Simulation summary

We ran DD-r2SCAN on a Mg-on-Si substitution (MgSi) in zinc-blende SiC (total magnetic moment 1 μB for q = -1 and 0 μB for q = -2) (remark: from an extrapolated curve; such barriers missed their lab check, and real ones can be far lower) and found that its classical hole capture barrier at charge -2 from the configuration coordinate diagram is 0.88 eV.

When an Au-on-Ga substitution (AuGa) in beta-Ga2O3 [C2/m] (Ga sublattice position coordinated by 6 O atoms, mean separation 2.00 Å, total spin magnetization 0 μB (charge state +2), 1 μB (charge state +1)) is calculated with DD-r2SCAN (remark: the host also self-traps holes; such barriers missed their lab check, and real ones can be far lower), the classical hole capture barrier at charge +1 from the configuration coordinate diagram is 0.06 eV and the Marcus barrier height for hole trapping at the defect with charge +1 is 0.05 eV.

We ran r²SCAN on an Al self-interstitial (Al_i) in sapphire (Al2O3) (total magnetic moment 0 μB for q = +3 and 1 μB for q = +2) (remark: one charge is never the lowest (negative U); such barriers missed their lab check, and real ones can be far lower) and found that its classical hole capture barrier at charge +2 from the configuration coordinate diagram is 1.25 eV.

We ran HISS on a Fe-on-Ti substitution (FeTi) in rutile TiO2 [P4_2/mnm] (total magnetic moment 4 μB for q = 0 and 5 μB for q = -1) (remark: a lower electronic state was found; depends on the cell's size; the host also self-traps holes; such barriers missed their lab check, and real ones can be far lower) and found that its classical hole capture barrier at charge -1 from the configuration coordinate diagram is 0.05 eV and its Marcus barrier height for hole trapping at the defect with charge -1 is 0.06 eV.

We ran HSE06 on a B-site vacancy (VB) in hexagonal BN (total magnetic moment 1 μB for q = -2 and 0 μB for q = -3, metastable configuration at q = -3) (remark: an unsure charge correction; such barriers missed their lab check, and real ones can be far lower) and found that its ΔEb for electron capture, q = -2 (classical, from potential energy curves along the configuration coordinate) is 0.00 eV and its Eb (Marcus), electron capture, q = -2 is 0.00 eV.